cubic MgS(110) surface (F-43m, No. 216) / the study of adsorption in HSE06 (starting from r2SCAN's structures) / adsorption energy of O by HSE06: 1.59 eV / adsorption energy of S by HSE06: 0.79 eV / adsorption energy of O less that of S by HSE06: 0.80 eV